Computed values

1. P21/c Hf0.5Zr0.5O2 co-doped with 6.25% Al and 3.12% Ge on the cation sublattice, charge-compensated by vacancies on 1.56% of O sites, fully relaxed Zr15Hf14Al2GeO63 supercell, one special quasi-random structure: HSE06 on r2SCAN+rVV10 geometries (remark: not checked against measurements) calculated bandgap energy (counting any defect levels) 5.12 eV
2. wurtzite-type GaN with lutetium substituted on 16.7% of the cation sites, (0001)-oriented film at +1% epitaxial strain, biaxial, one Ga40Lu8N48 special quasirandom structure, uniform switching through the hexagonal layered (h-BN-type) phase: HSE06 on r2SCAN+rVV10 geometries calculated bandgap energy (at the transition state) 2.75 eV